monoclinic Sc3AlIn2N6 in Cm was studied in DFT-LDA (remark: doubtful: it includes the strain energy of another functional's geometry), where its enthalpy of mixing ΔH_mix from the Cm end members ScInN2 and ScAlN2 equals 33.39 meV atom⁻¹.